Compound & Space group & Case & Functional & Remark & Result \\
\hline
bare AlN(10-10) & - & O atom (in C2H5O; bonded to C, and to Al of the surface) of reacted EtOH (split into C2H5O (on Al) and H (on N)), coverage 1.08 per nm² & HSE06 ΔSCF on r2SCAN+rVV10 geometries & not checked against measurements; other products may be lower & core-level O 1s binding-energy shift (relative to O bonded to H and C in gaseous EtOH) -3.28 eV \\
α-cristobalite SiO2(101) with 4.9 Q³ silanols/nm² & - & O atom (in Cl3H3HfO4Ta; bonded to H and Ta; donating an H bond to O) of the adsorbed product of the step Ta-O-H* + HfCl4 → Ta-O-HfCl3* + HCl (earlier: TaCl5 binds at O-H and loses Cl as HCl, then H2O replaces the grafted group's Cl with OH, releasing HCl (four times)), coverage 0.61 per nm² & HSE06 ΔSCF on r2SCAN+rVV10 geometries & not checked against measurements; the product may have lower forms & ΔBE(O 1s) vs. gas-phase H2O (reference O bonded to 2 H) -2.39 eV \\
amorphous In-Ga-Zn oxide (In:Ga:Zn = 3:1:2) & - & O atom (neighbours Zn at 1.97 Å (which has 5 O), In at 2.10 Å (5 O), In at 2.18 Å (5 O), In at 2.27 Å (5 O); 2.55 Å from the defect) at an O vacancy holding one H (charge +1; as H on metal; the missing O was bonded to 4 In; nearest metals In at 2.1 Å, In at 2.3 Å, In at 2.3 Å, In at 2.5 Å and Ga at 3.5 Å) & HSE06 ΔSCF on r2SCAN geometries & not checked against measurements; a learned potential made the glass; without the cell's charged background, about 0.2 eV higher per unit of positive charge & O 1s core-level binding energy shift relative to the O average in the defect-free film 0.15 eV \\
SiO2/Si(001) stack (structure 3) & - & O atom (bonded to 2 Si at 1.62 to 1.64 Å with an angle of 131°; 3.9 Å from the defect's centre; 1.7 Å into the Si from the interface) at a regular Si-Si bond with added H (charge 0; spin moment 1 μB; 0.5 Å into the Si from the interface) in a stack & r2SCAN ΔSCF on HSE06 geometries & atoms' shifts narrowly missed their lab check; one small model of the interface; the mean of any spin-split line; the passivant doesn't stay bonded at the defect; the named bond stays whole, and another breaks; includes this model's interface dipole & O 1s CLS vs. mean BE inside defect-free a-SiO2 -1.58 eV \\
orthorhombic Hf0.5Zr0.5O2(100) on amorphous SiO2 & - & O atom (bonded to 2 Hf at 2.10 to 2.33 Å and 2 Zr at 2.11 to 2.23 Å; 2.1 Å from the defect's centre; 3.0 Å into the orthorhombic Hf0.5Zr0.5O2 from the interface) at interstitial H (charge -1; 3.4 Å into the orthorhombic Hf0.5Zr0.5O2 from the interface) in a stack & HSE06 ΔSCF & atoms' shifts narrowly missed their lab check; one small model of the interface; the alloy is an ordered stand-in & core-level O 1s binding-energy shift (relative to the mean line inside the orthorhombic Hf0.5Zr0.5O2 without the defect) -0.19 eV \\
amorphous oxide of In and Zn in the atomic ratio 2:1 & - & O atom (of those within 4 Å) whose 1s level changes most at an O vacancy holding one H (charge -1; with two electrons trapped on metals) & r2SCAN ΔSCF & not checked against measurements; a learned potential made the glass; without the cell's charged background, about 0.2 eV higher per unit of positive charge; most sites may ionize in a larger cell; some sites aren't minima in HSE06; most sites include a lasting rearrangement of the glass; most sites are probably less stable than at charge +1 & mean shift in O 1s core-electron binding energy (ΔCEBE) across 4 sites, measured from the oxygen average in the defect-free film -0.44 eV; O 1s core-level shift (CLS) from the mean O 1s BE of the defect-free film, minimum across 4 sites -0.81 eV; ΔBE(O 1s) relative to the O mean in the defect-free film (max of 4 sites) 0.00 eV \\
SiO2 on Ge(001) & - & O atom (bonded to 1 Si at 1.60 Å and 1 Ge at 1.76 Å with an angle of 149°; 0.4 Å into the amorphous SiO2 from the interface) in a stack & PBEsol ΔSCF on HSE06 geometries & atoms' shifts narrowly missed their lab check; one small model of the interface & O 1s core-electron binding energy shift (ΔCEBE), with the a-SiO2 interior average set to zero -1.15 eV; O 1s binding-energy shift in the initial-state approximation, referenced to the mean line inside the amorphous SiO2 layer 0.00 eV; screening contribution to the O 1s binding energy shift relative to the average in the amorphous SiO2 interior -1.15 eV \\
amorphous InGaZnO4 (cooled at 270 K/ps) & - & O atom (neighbours Zn at 1.92 Å (which has 4 O), Zn at 2.03 Å (4 O), In at 2.09 Å (6 O), In at 2.28 Å (6 O); 1.77 Å from the defect) at an O vacancy (charge +2; the missing O was bonded to 1 In, 1 Ga and 2 Zn; nearest metals Zn at 1.6 Å, In at 2.3 Å, Zn at 2.3 Å, Ga at 2.7 Å and In at 3.4 Å) & LAK ΔSCF on r2SCAN geometries & not checked against measurements; a learned potential made the glass; without the cell's charged background, about 0.2 eV higher per unit of positive charge & O 1s core-level binding energy shift relative to the O average in the defect-free film 0.33 eV \\
amorphous oxide of Ga and Zn in the atomic ratio 2:1 & - & O atom (neighbours Ga at 1.83 Å (which has 5 O), Zn at 1.83 Å (4 O), Ga at 1.85 Å (4 O); 2.98 Å from the defect) at an O vacancy holding one H (charge +1; as H on metal; the missing O was bonded to 3 Ga; nearest metals Ga at 1.9 Å, Ga at 2.4 Å, Ga at 2.6 Å, Ga at 3.0 Å and Zn at 3.3 Å) & LAK ΔSCF on r2SCAN geometries & not checked against measurements; a learned potential made the glass; includes a lasting rearrangement of the glass; without the cell's charged background, about 0.2 eV higher per unit of positive charge & O 1s core-level binding energy shift relative to the O average in the defect-free film -0.68 eV \\
amorphous oxide of In and Zn in the atomic ratio 1:3 & - & O atom (neighbours Zn at 2.02 Å (which has 4 O), Zn at 2.04 Å (4 O), Zn at 2.05 Å (4 O), In at 2.20 Å (5 O); 2.07 Å from the defect) at an O vacancy (charge +2; the missing O was bonded to 1 In and 3 Zn; nearest metals Zn at 1.9 Å, In at 2.6 Å, Zn at 2.7 Å, Zn at 2.7 Å and Zn at 3.1 Å) & r2SCAN ΔSCF & not checked against measurements; a learned potential made the glass; without the cell's charged background, about 0.2 eV higher per unit of positive charge & O 1s core-level binding energy shift relative to the O average in the defect-free film 0.57 eV \\
beta-Si3N4 & #176 & defect pair of N-site O and N-site O (O_N–O_N), charge 0, on the N site with 3 Si at 1.73 to 1.74 Å, atom: O with 2 Si at 1.63 to 1.66 Å, part of the defect & HSE06 ΔSCF on r2SCAN geometries & such values missed their lab check & O 1s binding energy minus that of oxygen substituting for nitrogen in charge state +1 -2.09 eV \\
rock-salt MgO & - & O interstitial (O_i), charge -2, atom: O with 4 Mg at 1.83 Å and 4 O at 2.31 Å, part of the defect & HSE06 ΔSCF on r2SCAN geometries & such values missed their lab check & O 1s core-level binding energy shift from the defect-free crystal -4.32 eV \\